DFT results

With PBEsol, we obtain for α-Co (0001) (#194) (9.9 Å film) a D(E) averaged from about 0.2 eV below to about 0.2 eV above E_F of 0.948 states/eV per atom, a DOS spin polarization near E_F of -67.30 % and a highest spin moment of any atom of 1.699 μB. Calculations on bcc Mo (110) (17.9 Å film) with r2SCAN yield a D(E) averaged from about 0.2 eV below to about 0.2 eV above E_F of 0.702 states/eV per atom. Calculations on a sheet of Janus PtSSe (P3m1) (3 layers) with LDA (remark: doubtful) yield a D(E) averaged from about 0.2 eV below to about 0.2 eV above E_F of 0.147 states/eV per atom. Calculations on α-Fe (111) (4.0 Å film) with PBE+rVV10L yield a D(E) averaged from about 0.2 eV below to about 0.2 eV above E_F of 1.097 states/eV per atom, a DOS spin polarization near E_F of -17.10 % and a highest spin moment of any atom of 2.843 μB. With PBE+D3(BJ), we obtain for SnCuO2 (P4mm) a D(E) averaged from about 0.2 eV below to about 0.2 eV above E_F of 0.436 states/eV per atom and a Fermi-surface average of v_F of 3.267 10⁵ m/s. Calculations on Sn8AuPd (010) (#21) (17.4 Å film) with PBEsol (remark: doubtful) yield a D(E) averaged from about 0.2 eV below to about 0.2 eV above E_F of 0.450 states/eV per atom. With PBE, we obtain for Sn4As3 (10-11) (#166) (3.5 Å film) (remark: doubtful) a D(E) averaged from about 0.2 eV below to about 0.2 eV above E_F of 0.394 states/eV per atom. Calculations on Al2NiCo (110) (#123) (6.1 Å film) with PBE yield a D(E) averaged from about 0.2 eV below to about 0.2 eV above E_F of 0.569 states/eV per atom, a DOS spin polarization near E_F of 4.10 % and a highest spin moment of any atom of 0.320 μB. Calculations on Cu2Sb-type AlMnGe (001) (5.8 Å film) with PBE (remark: doubtful) yield a D(E) averaged from about 0.2 eV below to about 0.2 eV above E_F of 0.445 states/eV per atom and a DOS spin polarization near E_F of 28.70 %. Calculations on MoHfN2 (11-20) (#187) (7.2 Å film) with PBEsol (remark: doubtful) yield a D(E) averaged from about 0.2 eV below to about 0.2 eV above E_F of 0.316 states/eV per atom. With PBEsol, we obtain for the (100) surface of GaAl2N2As (I-4m2) (5.1 Å film) a D(E) averaged from about 0.2 eV below to about 0.2 eV above E_F of 0.146 states/eV per atom. With PBE, we obtain for the (010) surface of Cs2ZrPAs (Immm) (10.7 Å film) a D(E) averaged from about 0.2 eV below to about 0.2 eV above E_F of 0.897 states/eV per atom.